F_O defect in amorphous InGaZnO4, at an O site originally bonded to Ga at 1.83 Å, Zn at 1.93 Å, Zn at 1.96 Å / r2SCAN (remark: a learned potential made the glass; not checked against measurements; one site in one model) / reaction energy of filling the O vacancy (negative if favourable) (from ½F2, charge 0 when empty and +1 when filled, Fermi level at the conduction band minimum) -4.44 eV / reaction energy of filling the O vacancy (negative if favourable) (from ½F2, charge +2 when empty and +1 when filled, Fermi level at the conduction band minimum) -3.47 eV